First-principles data

crystal & symmetry & case & theory & remark & result \\
\hline
reaction 45/13 ZrAl3(s) + Al(CH3CH(CH2)CH3)3(g) → 37/13 Al4C3(s) + 45/13 ZrC(s) + 27/2 H2(g) & - & - & optB88-vdW//rev-vdW-DF2 & this method missed its lab check, putting depositions too far uphill & ΔE$_{elec}$ of reaction -0.81 eV; reaction free energy at 200 °C with each gas at 1 bar -10.34 eV; reaction free energy at 300 °C with each gas at 1 bar -11.68 eV; reaction free energy at 400 °C with each gas at 1 bar -13.07 eV \\
unpassivated Ge(100) reconstructed into asymmetric dimers with p(2×2) periodicity & - & band of the antisymmetric C-H stretch of CH3 bonded to N (the higher in wavenumber of 2 such; 11 modes per cell) at the reacting site after the step Hf(NMe2)4 → Hf(NMe2)3* + NMe2*, 1.3 nm² per periodic cell & GGA-PBEsol & not checked against measurements; another conformer than in r2SCAN+rVV10; the product may have lower forms & out-of-plane IR intensity per cell 34 km/mol \\
HfF$_4$ (100) & - & ligand transfer F* + SiCl(CH3)3 → Cl* + SiF(CH3)3, which hands Cl to a top Hf atom (originally bonded to 6 F), 1.52 nm² slab cell & r2SCAN+rVV10 & not checked against measurements & E(most strongly bound state found) − E(separated reactants) -1.51 eV; ΔE (most strongly bound state found → separated products) 1.35 eV \\
CH$_3$NCH$_2$ adsorbed on the Si-terminated Mo$_3$Si(110) surface precovered with 17.7 Si atoms/nm² & - & slab cell with a surface area of 1.35 nm² & r2SCAN+rVV10//rev-vdW-DF2 & the same calculation in rev-vdW-DF2 missed its lab check on clean surfaces; the search may have missed a lower arrangement of the layer & chemisorption or physisorption energy (negative if bound) -2.39 eV; shift in adsorption energy vs. the clean surface (positive if weaker) -0.65 eV \\
gaseous FeF3 & - & name: iron trifluoride & binary-encounter-Bethe (BEB) theory on G0W0 levels//ωB97X-D3(BJ) & not checked against measurements & electron-impact ionisation rate coefficient for Maxwellian electrons at kT = 2 eV 2.1e-17 m³/s; electron-impact ionisation rate coefficient for Maxwellian electrons at kT = 3 eV 3.4e-16 m³/s; electron-impact ionisation rate coefficient for Maxwellian electrons at kT = 5 eV 3.8e-15 m³/s; electron-impact ionisation rate coefficient for Maxwellian electrons at kT = 10 eV 2.9e-14 m³/s \\
hmds⁻-forming DEA pathway of gaseous AsH$_2$(hmds), e⁻ + AsH$_2$(hmds) → AsH$_2$ + hmds⁻ & - & hmds: bis(trimethylsilyl)amido & PBE0-D3(BJ)//ωB97X-D3(BJ) & not checked against measurements & 0 K thermochemical limit for the reaction 0.40 eV \\
intermetallic OsAl & Pm-3m, No. 221 & $\mathrm{Sb_{Os}}$ & optB86b-vdW on r2SCAN geometries & not checked against measurements & Sb impurity formation energy, referenced to bulk Sb and bulk Os 1.76 eV \\
HfO$_4$Si & I4$_1$/amd, No. 141 & $\mathrm{P_{Si}}$–$\mathrm{Si_{Hf}}$ center, charge 0, spin 1/2, about C1 symmetry, nucleus: O with 2 Si at 1.66 to 1.78 Å and 1 Hf at 2.36 Å, 1.78 Å from the atom with the most spin & r2SCAN on HSE06 geometries & in a test radical the isotropic part was over 25% off the all-electron value & isotropic part of the ¹⁷O hyperfine tensor -99.1 MHz; anisotropic part b of the ¹⁷O hyperfine interaction (A∥ = a$_{iso}$ + 2b) -7.74 MHz \\
Nb adatom on a free-standing 1H-MoTe$_2$ monolayer containing a single top-layer Te vacancy & - & - & r2SCAN+rVV10 & this method missed its lab check & adsorption energy at the most stable site, relative to the isolated atom (positive = bound) 6.13 eV; energy relative to bulk Nb at its deepest site 0.63 eV; energy of the lowest-energy site referenced to the adatom on the pristine sheet -3.97 eV \\
amorphous InGaZnO$_4$ generated with a cooling rate of 3 K/ps & - & O atom (bonded to 2 Ga and 1 Zn; 3.47 Å from the defect) at an O vacancy holding two H (charge +2; as one H on metal and a hydroxyl; the missing O was bonded to 2 In and 2 Zn; nearest metals In at 2.1 Å, In at 2.1 Å, Zn at 2.2 Å, Zn at 2.5 Å and Ga at 3.4 Å) & r²SCAN & such values missed their lab check; a learned potential made the glass & ¹⁷O quadrupole coupling constant (C_Q) 4.82 MHz; EFG tensor asymmetry 0.22 \\
m-HfO$_2$(001), clean surface & - & etch step *HfF2 + HF(g) → *HfF2-F + H (on 1 O), where F is shared with Hf (HF splitting its H-F bond; once the site has reacted with 2 HF), 1.06 nm² slab cell & r2SCAN+rVV10 & not checked against measurements; a barrierless path may exist; a higher saddle may lie on the way; a lower path may exist; the product is barely a minimum; the saddle covers only a later part of the step; the saddle covers only part of the step; the saddle may be that of another motion; the surface is metastable, as it has a lower form & reverse activation barrier, E$_a$,rev 0.00 eV \\
magnesium cadmium telluride Mg$_3$CdTe$_4$ & P-43m, No. 215 & $\mathrm{Er_{Cd}}$, ordered alloy & DD-RSH-CAM & spin-orbit coupling matters here, and is left out; a charge may not be stable; this method missed its lab check; 4f levels left out & transition level ε(+1/0) measured from the VBM 3.15 eV; transition level ε(+1/0) measured down from the CBM 0.20 eV; transition level ε(0/−1) measured from the VBM 3.24 eV; transition level ε(0/−1) measured down from the CBM 0.12 eV \\
rock-salt MgO & - & $\mathrm{Li_{Mg}}$–$\mathrm{N_{O}}$ center, charge +1, spin 1/2, about C1 symmetry, nucleus: O with 6 Mg at 2.09 to 2.16 Å, 2.77 Å from the atom with the most spin & DD-PBE0 on HSE06 geometries & this charge is never the stable one; the sign means little, as η is near 1 & e²qQ/h for ¹⁷O -0.73 MHz \\
formation of neutral [Ce(C$_2$H$_4$NO$_2$)$_2$(OH)(H$_2$O)$_3$] plus H$_2$O and H⁺ from the [Ce(C$_2$H$_4$NO$_2$)$_2$(H$_2$O)$_5$]⁺ cation in water & - & ligand, in any protonation state: glycinate & PBE0-D3(BJ)/SMD//B3LYP-D4 with no outer waters and a literature proton hydration energy & the same calculation in ωB97M-V/SMD missed its lab check; the method's mean absolute error on like measurements is 4.1 log units & dissociation constant (pKa, 25 °C) 12.0 \\
nickel germanide NiGe & Pnma, No. 62 & MnP structure with b < a < c, under uniaxial tensile stress in the [010] direction & r²SCAN & this method missed its lab check & ideal tensile strength σ$_{ideal}$ at the first Cauchy stress maximum 12.7 GPa; ideal strength normalized by Young's modulus 0.111 \\
interstitially incorporated Ru in amorphous WO$_3$ & - & energetically preferred site of each cell, arithmetic mean over cells & HSE06 on r2SCAN geometries & not checked against measurements; a learned potential made the glass; charge or spin leaves the guest in some cells; an electronic state is unsure; this method may prefer other sites & transition level ε(+2/+1) measured from the VBM 3.28 eV \\
As_Ga near the Al$_2$O$_3$/As-terminated In$_{0.5}$Ga$_{0.5}$As(001) interface & - & depth 5.4 Å in In$_{0.5}$Ga$_{0.5}$As from interface 2, the lower (001) In$_{0.5}$Ga$_{0.5}$As face, As-terminated, in contact with Al$_2$O$_3$, bonded to 4 As & TASK & one site in one model; the same calculation in HSE06 missed its lab check & effective correlation energy U_eff at charge state +1 0.30 eV; effective correlation energy U_eff at charge state 0 0.78 eV \\
(2×1) O/Mo(110) surface (1/2 ML O in 3-fold hollows) with an additional 10.7 adsorbed Cl per nm² & - & removal of one surface atom as MoO2Cl2(g), 1.12 nm² slab cell & r2SCAN+rVV10 & not checked against measurements; a rebuilt layer, which a real surface needn't reach; an upper bound & E$_{removal}$ (easiest site found, any ligands from the surface) 3.09 eV \\
bixbyite In$_2$O$_3$ & - & $\mathrm{Ga_{In}}$–$\mathrm{Ga_{In}}$ center, most stable geometry for each charge state & DD-r2SCAN & the pair may not be bound; not checked against measurements & relaxation volume in charge state 0 -16.2 Å³; minimum dE_f/dε over defect orientations for biaxial tensile strain in the (001) plane, charge state 0 172 meV/%; max. slope of formation energy vs. (001) biaxial tensile strain across orientational variants of the defect, charge 0 201 meV/%; rate of change of the formation energy with uniaxial-stress tensile strain along [110], q = 0, lowest value over orientations 35 meV/%; dE_f/dε for uniaxial stress ∥ [110] (ε > 0 in tension, q = 0, max. over orientations) 84 meV/% \\
free-standing HfO$_2$ slab (parent phase: polar orthorhombic Pca21, orientation: (100), cation layers: 6) & - & polarization along c, 1×2 supercell of 51 Å², unpassivated, 2 Lu on Hf sites plus 1 V_O, dopants in the central layers & one-shot HSE06 on r2SCAN+rVV10 orbitals and geometries & not checked against measurements; the doped film is only metastable; includes a rearrangement of a face & Lu substitution energy, bixbyite-structure Lu$_2$O$_3$ consumed and monoclinic HfO$_2$ produced 0.607 eV per Lu \\
reaction WH2Cp2(g) + 10 O2(g) → W(s) + 10 CO2(g) + 6 H2(g) & - & - & rev-vdW-DF2 & this method missed its lab check, putting depositions too far uphill & ΔE$_{elec}$ of reaction -40.85 eV; reaction free energy at 200 °C with each gas at 1 bar -44.10 eV; reaction free energy at 300 °C with each gas at 1 bar -44.65 eV; reaction free energy at 400 °C with each gas at 1 bar -45.23 eV \\
otherwise pristine GaP(110) surface & - & reaction H* + H* → H2(g) (recombinative desorption) at two top atoms that face each other across a trough (Ga-H and P-H), A$_{cell}$ = 1.25 nm² & RPBE//r2SCAN+rVV10 & not checked against measurements & ΔE$_{rxn}$ (to separated products) -0.16 eV \\
amorphous 5:1:3 indium-gallium-zinc oxide & - & In atom (bonded to 5 O; 3.19 Å from the defect) at an O vacancy holding one H (charge -1; as H on metal; the missing O was bonded to 3 In and 1 Zn; nearest metals In at 2.0 Å, In at 2.0 Å, Zn at 2.3 Å, In at 2.5 Å and In at 3.7 Å) & LAK on r2SCAN geometries & such values missed their lab check, which had only other elements; a learned potential made the glass; it may ionize in a larger cell; metals trap two of the electrons, and in HSE06 such forms are almost never as stable as charge +1 & ¹¹⁵In quadrupolar coupling constant C_Q 242 MHz \\
bare diamond(100), with symmetric dimers (2×1) & - & Mo atom (bonded to 2 O and 2 Cl, and to 2 C of the surface) of intact adsorbed MoO2Cl2, surface coverage 0.99 nm⁻² & r2SCAN on r2SCAN+rVV10 geometries & partly dissociated, with a bond stretched by over 18% & Mo Bader charge (ground state) 2.17 e \\